We ran r2SCAN+rVV10 on Al1 As2 Ca3 Na1 Se2(001) surface (space group #10) and found that its surface energy is 0.6 J/m^2. When Mn1 Si2 Ti1(100) surface (space group #55) is calculated with DFT-r2SCAN, the E_vac − E_F is 4.0 eV. When BaHfP2 (space group R-3m) is calculated with DFT-r2SCAN, the density ρ is 6.39 g/cm³, the energy relative to competing phases is 20 meV/atom, the atomization energy per atom is 5.14 eV/atom and the DOS at E_F is 0.12 per eV per atom. We ran DFT-r2SCAN on Al1 B6 Fe4 (space group #65) and found that its ΔE_f is -0.1 eV/atom. When La4Bi2Te3 (space group P-3m1) is calculated with r2SCAN+D4, the bulk modulus K is 27 GPa. When C2 Ge1 N2 Ti5 (space group #194) is calculated with DFT-r2SCAN, the ΔE_f is -1.4 eV/atom. We ran r2SCAN+rVV10, against HSE06's band edges on silicon substituting for tellurium (Si_Te) in Al1 Ga1 Te2 (space group #8) and found that its E_A − E_V is 0.85 eV and its trap depth of the deepest defect level, relative to the nearest band edge is 0.85 eV. As measured, N1 Ta1 (phase not stated) has a formation enthalpy of -243.3 kJ/mol (298 K). We ran DFT-r2SCAN on N1 Ta1 (space group #166) and found that its ΔE_f is -1.3 eV/atom. In the lab, Bi3 Cl1 O4 (phase not stated) shows a band gap of 2.8 eV. When Bi3 Cl1 O4 (space group #197) is calculated with DFT-HSE06, the computed energy gap is 3.5 eV. When Hf8 Te7 (space group #107) is calculated with r2SCAN+D4, the energy per unit area required to peel a layer from the bulk is 18.7 meV Å⁻² and the exfoliation energy E_exf (dispersion term omitted) is 7.5 meV Å⁻². Experiment gives CuI (F-43m) a formation enthalpy of -67.78 kJ/mol, or -0.3512 eV/atom (298 K). When β-CuI (space group #164) is calculated with HSE06+D3, the ΔE_f is -0.3 eV/atom. We ran DFT-PBEsol on the (40-1) surface of Ta3W5Mo4 (space group C2/m) and found that its surface energy is 3.3 J/m^2. We ran DFT-r2SCAN on Ag2 Ge1 S4 Zn1 (space group #7) and found that its optical dielectric constant calculated with r2SCAN is 6.32. When NaSc5N5 (space group P4/mmm) is calculated with DFT-r2SCAN, the cell volume per atom is 13 Å^3/atom. We ran DFT-r2SCAN on cuprite Cu₂O and found that its magnetization M is 0.0 μ_B/atom. When C1 Nb3 Si3 W2(112̄2) surface (space group #193) is calculated with r2SCAN+rVV10, the E_vac − E_F is 4.5 eV. When Ni1 Sn3(100) surface (space group #64) is calculated with the study of adsorption in HSE06+D4 (starting from r2SCAN's structures), the adsorption energy ΔE_H calculated with HSE06+D4 is 0.24 eV. When K1 Sc1 Te2 (space group #166) is calculated with r2SCAN+rVV10, the density ρ is 4.41 g/cm³, the energy relative to competing phases is -85 meV/atom and the atomization energy per atom is 4.02 eV/atom. We ran DFT-r2SCAN on La4Sb3H3 (space group I-43d) and found that its magnetization M is 0.0 μ_B/atom. When Au2 Ca1 Tm1 (space group #225) is calculated with MS2, the density ρ is 11.40 g/cm³ and the DOS at E_F is 0.64 per eV per atom. When Ga3 Mg2 S6 (space group #1) is calculated with an optimally tuned hybrid with spin-orbit coupling, the computed energy gap is 4.6 eV. When Al5 Fe1 Hf2 Ir3 Os6 Ta2 Zr1(011) surface (space group #1) (no spin) is calculated with DFT-r2SCAN (remark: may be polar), the surface energy is 3.0 J/m^2. Measurements on Na2 O2 (P-62m) find a formation enthalpy of -504.6 kJ/mol (298 K). We ran DFT-r2SCAN on Na2 O2 (space group #189) and found that its ΔE_f is -1.2 eV/atom. We ran RPBE on the (001) surface of WRe5Ga6Si6 (space group Pmm2) and found that its DFT-RPBE adsorption energy E_ad of molecularly adsorbed CO is -0.27 eV.